Calculated properties

With r2SCAN+rVV10, we obtain for Mn ad-cluster of 5 atoms on Cu(100) (lowest heaped or upright form) a shortest Mn-Mn bond length in the cluster of 2.68 angstrom, a distance to the nearest surface Cu atom of 2.48 angstrom, a q_B(cluster) of 1.56 e, a total Hirshfeld spin moment of the cluster of 5.0 μB and an adhesion energy of the cluster to the support, without cluster relaxation energy (positive = attractive) of 9.18 eV. With r2SCAN+rVV10, we obtain for a 5-atom manganese cluster supported on the bare (10-10) surface of wurtzite ZnO (lowest heaped or upright form) a shortest Mn-Mn bond length in the cluster of 2.55 angstrom, a distance to the nearest surface O atom of 1.93 angstrom, a q_B(cluster) of 1.75 e, a total Hirshfeld spin moment of the cluster of 4.2 μB and an adhesion energy of the cluster to the support, without cluster relaxation energy (positive = attractive) of 7.66 eV. Calculations on a 2-atom Mn cluster on θ-TaN(0001) with a full layer of NH in the sites of the next N (lowest flat-lying form) with GGA-PBEsol (remark: an idealized termination) yield a shortest Mn-Mn bond length in the cluster of 2.47 angstrom, a distance to the nearest surface N atom of 1.90 angstrom, a q_B(cluster) of 1.49 e, a total Hirshfeld spin moment of the cluster of 0.0 μB and an adhesion energy of the cluster to the support, without cluster relaxation energy (positive = attractive) of 4.86 eV. Calculations on a 2-atom Mn cluster on bare WC(0001), ending in W (lowest flat-lying form) with r2SCAN+rVV10 yield a shortest Mn-Mn bond length in the cluster of 2.89 angstrom, a distance to the nearest surface W atom of 2.57 angstrom, a q_B(cluster) of 0.47 e, a total Hirshfeld spin moment of the cluster of 9.2 μB and an adhesion energy of the cluster to the support, without cluster relaxation energy (positive = attractive) of 5.84 eV. Calculations on a 3-atom Mn cluster on bare NiAl(110) (lowest heaped or upright form) with r2SCAN+rVV10 yield a shortest Mn-Mn bond length in the cluster of 2.64 angstrom, a distance to the nearest surface Ni atom of 2.41 angstrom, a q_B(cluster) of 0.84 e, a total Hirshfeld spin moment of the cluster of 4.7 μB and an adhesion energy of the cluster to the support, without cluster relaxation energy (positive = attractive) of 5.78 eV. With r2SCAN+rVV10, we obtain for Mn_5 cluster on the clean ZrN(100) surface (lowest heaped or upright form) a shortest Mn-Mn bond length in the cluster of 2.61 angstrom, a distance to the nearest surface N atom of 2.04 angstrom, a q_B(cluster) of -0.12 e, a total Hirshfeld spin moment of the cluster of 13.0 μB and an adhesion energy of the cluster to the support, without cluster relaxation energy (positive = attractive) of 8.51 eV.